Simulation summary

With DFT-r2SCAN, we obtain for Rh2Pt2Zn in No. 12 a real dielectric function ε_1(633 nm) of -19 and an imaginary part of the dielectric constant at a wavelength of 633 nm of 39. Calculations on MgZr2In2 in No. 127 with DFT-r2SCAN yield a small-sphere absorption in water over the 400–700 nm range of 18 μm²/μm³ and a small-sphere absorption in water over the 700–1350 nm range of 5.0 μm²/μm³. Calculations on CaAu2Ga2 in No. 139 with DFT-r2SCAN yield a hyperbolic bandwidth of 0.00 eV and a mean ε2 over 800–2500 nm (interband only, no Drude term) of 30. Calculations on NbMn4In in F-43m with DFT-r2SCAN yield a partial DOS of Nb 4d states at E_F per eV and Nb atom of 0.97, a partial DOS of Mn 3d states at E_F per eV and Mn atom of 0.80, a partial DOS of In 5s states at E_F per eV and In atom of 0.034 and a partial DOS of In 5p states at E_F per eV and In atom of 0.39. Calculations on La3Au2Zn2Ge4 in No. 71 with DFT-r2SCAN yield a V_zz at the Zn nucleus of -3.19 ×10²¹ V/m², a zinc electric field gradient (EFG) asymmetry parameter of 0.23, an abs(C_Q) for Zn of 9.41 MHz and a position of the highest-frequency peak in the zinc NQR spectrum of 2.79 MHz. With r2SCAN+U, we obtain for Li6NiO4 in No. 59 an energy above the convex hull of 38 meV/atom and a calculated density of 2.81 g/cm^3. With r2SCAN+rVV10, we obtain for MgCdSe2 in No. 115 a shear elastic modulus of 15.6 GPa, a Young's modulus of 42.7 GPa, a ν of 0.36, a calculated density of 4.50 g/cm^3, a bulk modulus −V(∂P/∂V) of 52.2 GPa and an A^U of 1.3. Calculations on La3Co2Sn7 in No. 65 with DFT-r2SCAN yield a partial DOS of La 5d states at E_F per eV and La atom of 0.53, a partial DOS of La 4f states at E_F per eV and La atom of 0.12, a partial DOS of Co 3d states at E_F per eV and Co atom of 1.23, a partial DOS of Sn 5s states at E_F per eV and Sn atom of 0.055 and a partial DOS of Sn 5p states at E_F per eV and Sn atom of 0.30. Calculations on K2ZnHfO4 in No. 82 with r2SCAN shifted to the HSE06 gap yield a refractive index extrapolated to infinite wavelength of 1.72, an electronic dielectric constant of 2.97, a real part of the complex refractive index at 589 nm of 1.75, a static electronic birefringence of 0.026, a double refraction for 589 nm light of 0.027 and an Abbe number V_d of 44. With r2SCAN shifted to the HSE06 gap, we obtain for Ca5NbN5 in Pbcm a refractive index extrapolated to infinite wavelength of 2.35, an electronic dielectric constant of 5.50, a real part of the complex refractive index at 589 nm of 2.50, a static electronic birefringence of 0.032, a double refraction for 589 nm light of 0.049 and a direct absorption edge (α = 1 μm⁻¹) of 2.81 eV. Calculations on Ti6Ge2As in No. 189 with DFT-r2SCAN yield a N(E_F) of 0.36 per eV per atom. Calculations on MgFeBr4 in C2/m with r2SCAN+U+rVV10 shifted to the HSE06 gap yield a direct absorption edge (α = 1 μm⁻¹) of 3.67 eV, a calculated absorption onset relative to the band gap of 0.44 eV, a direct absorption edge (α = 10 μm⁻¹) of 4.98 eV, an absorption coefficient at 589 nm from direct transitions of 0.00 per μm and a theoretical maximum power conversion efficiency of a 0.5 μm thick solar cell from direct absorption of 1.2 %.